DFT (r2SCAN) gives the (110) surface plane of orthorhombic LaSO (space group No. 64) (10.7 Å slab) a mean distance to the nearest neighbour of 2.220 Å, a distance between the film's outermost nuclei of 9.955 Å and a shortest distance between two atoms of 2.097 Å. DFT (PBE) gives the (110) surface plane of tetragonal Li4BaN2 (space group No. 141) (6.8 Å slab) a mean distance to the nearest neighbour of 2.015 Å, a distance between the film's outermost nuclei of 6.095 Å and a shortest distance between two atoms of 1.856 Å. DFT (r2SCAN) predicts that the (0001) surface plane of hcp In (13.2 Å slab) has a mean distance to the nearest neighbour of 3.273 Å, a distance between the film's outermost nuclei of 10.53 Å and a shortest distance between two atoms of 3.260 Å. DFT (PBE) predicts that the (11-20) surface plane of wurtzite CdTe (11.7 Å slab) has a mean distance to the nearest neighbour of 2.820 Å, a distance between the film's outermost nuclei of 9.705 Å and a shortest distance between two atoms of 2.781 Å. DFT (PBEsol) gives a (100)-cut slab of SrAl4 (thickness ≈ 9 Å, La substituted for the outermost Sr) a mean distance to the nearest neighbour of 2.791 Å, a height between the outermost atoms of 6.922 Å and a distance from a replaced site to the nearest atom of the rest of the film of 3.257 Å. PBE+D3(BJ) predicts that a two-dimensional crystal of trigonal InGaS2 (space group No. 164) (3 ML) has a mean distance to the nearest neighbour of 2.446 Å, a height between the outermost atoms of 20.78 Å and a mean spacing of the layers of 7.974 Å. DFT (PBE) gives the (10-10) surface plane of trigonal Ti3CN2 (space group No. 164) (5.2 Å slab) a mean distance to the nearest neighbour of 1.934 Å, a distance between the film's outermost nuclei of 4.013 Å and a shortest distance between two atoms of 1.902 Å. DFT (r2SCAN) gives the (11-20) surface plane of trigonal MoSiC2 (space group No. 156) (7.7 Å slab) a mean distance to the nearest neighbour of 1.888 Å, a distance between the film's outermost nuclei of 6.492 Å and a shortest distance between two atoms of 1.799 Å. DFT (LDA) predicts that the (100) surface of ZrTiN (space group Pmn21) (6.3 Å film) has a mean distance to the nearest neighbour of 2.015 Å, a distance between the film's outermost nuclei of 4.642 Å and a shortest distance between two atoms of 1.895 Å. DFT (PBEsol) predicts that the (110) surface of MnTe (space group Fm-3m) (5.9 Å film) (remark: not the ground state) has a mean distance to the nearest neighbour of 2.725 Å, a distance between the film's outermost nuclei of 3.925 Å and a shortest distance between two atoms of 2.667 Å. DFT (PBEsol) predicts that the (100) surface plane of tetragonal BaNi2PAs (space group No. 107) (4.0 Å slab) has a mean distance to the nearest neighbour of 2.354 Å, a distance between the film's outermost nuclei of 3.656 Å and a shortest distance between two atoms of 2.144 Å. DFT (PBEsol) predicts that the (100) surface of InAl2P2As (space group Imm2) (8.0 Å film) has a mean distance to the nearest neighbour of 2.391 Å, a distance between the film's outermost nuclei of 6.731 Å and a shortest distance between two atoms of 2.328 Å. DFT (r2SCAN) predicts that the (110) surface plane of tetragonal LiInO2 (6.1 Å slab) has a mean distance to the nearest neighbour of 1.938 Å, a distance between the film's outermost nuclei of 4.562 Å and a shortest distance between two atoms of 1.872 Å. DFT (PBE) predicts that the (11-20) surface plane of trigonal CdZnTe2 (space group No. 156) (9.0 Å slab) has a mean distance to the nearest neighbour of 2.683 Å, a distance between the film's outermost nuclei of 7.489 Å and a shortest distance between two atoms of 2.606 Å. DFT (PBE) gives the (010) surface of VWGe2Si2 (space group Cmmm) (4.0 Å film) a mean distance to the nearest neighbour of 2.549 Å, a distance between the film's outermost nuclei of 2.689 Å and a shortest distance between two atoms of 2.385 Å. PBE+D3(BJ) gives a two-dimensional crystal of monoclinic BiTaSe4 (space group No. 8) (1L nanosheet) a mean distance to the nearest neighbour of 2.632 Å, a height between the outermost atoms of 3.479 Å, a lattice constant a of 3.586 Å and a lattice constant b of 6.802 Å. DFT (LDA) gives the (100) surface plane of orthorhombic Ga3PAsSb (space group No. 44) (6.0 Å slab) a mean distance to the nearest neighbour of 2.416 Å, a distance between the film's outermost nuclei of 4.826 Å and a shortest distance between two atoms of 2.323 Å. DFT (r2SCAN) gives the (010) surface plane of orthorhombic Ga3AsSb2 (space group No. 44) (12.7 Å slab) a mean distance to the nearest neighbour of 2.520 Å, a distance between the film's outermost nuclei of 11.07 Å and a shortest distance between two atoms of 2.428 Å. DFT (PBEsol) gives the (10-10) surface plane of trigonal K2GeF6 (19.5 Å slab) a mean distance to the nearest neighbour of 2.030 Å, a distance between the film's outermost nuclei of 17.67 Å and a shortest distance between two atoms of 1.799 Å. DFT (PBEsol) predicts that the (11-20) surface plane of hexagonal NaSnN (space group No. 186) (5.0 Å slab) has a mean distance to the nearest neighbour of 2.149 Å, a distance between the film's outermost nuclei of 3.780 Å and a shortest distance between two atoms of 2.003 Å. DFT (PBE) gives the (001) surface plane of cubic NiAsSe (space group No. 198) (8.8 Å slab) a mean distance to the nearest neighbour of 2.378 Å, a distance between the film's outermost nuclei of 7.276 Å and a shortest distance between two atoms of 2.334 Å. DFT (PBE) predicts that the (100) surface plane of monoclinic CuNbO3 (space group No. 12) (5.1 Å slab) has a mean distance to the nearest neighbour of 1.847 Å, a distance between the film's outermost nuclei of 4.092 Å and a shortest distance between two atoms of 1.798 Å. DFT (PBEsol) gives the (100) surface plane of B27 TiSi (9.7 Å slab) a mean distance to the nearest neighbour of 2.442 Å, a distance between the film's outermost nuclei of 8.075 Å and a shortest distance between two atoms of 2.368 Å. DFT (PBEsol) gives the (100) surface plane of orthorhombic TiPtSi2 (space group No. 31) (8.1 Å slab) a mean distance to the nearest neighbour of 2.494 Å, a distance between the film's outermost nuclei of 6.244 Å and a shortest distance between two atoms of 2.449 Å.